## Hf4C2BiAs (P-6m2)
r²SCAN results
remark: metallic, and in good metals electrons carry most of the heat
Pugh's ratio B/G: 1.82
longitudinal wave velocity: 4.58 km/s
sound velocity vT (shear mode): 2.58 km/s
average acoustic velocity: 2.87 km/s
Debye temperature (ΘD): 332 K
κph,min: 0.82 W/mK

## CoZnAs (P4/nmm)
r²SCAN results
remark: metallic, and in good metals electrons carry most of the heat
Pugh's ratio B/G: 1.86
longitudinal wave velocity: 5.16 km/s
sound velocity vT (shear mode): 2.89 km/s
average acoustic velocity: 3.21 km/s
Debye temperature (ΘD): 396 K
κph,min: 1.0 W/mK